TPSS run on TlSb₂ (P6/mmm) (remark: doubtful: it includes the strain energy of another functional's geometry) finished: formation energy from the elements = 0.03 eV atom⁻¹
PET-OMat-S (machine-learned potential) run on Ta₂WAl (P4/mmm) finished: formation energy from the elements = -0.12 eV atom⁻¹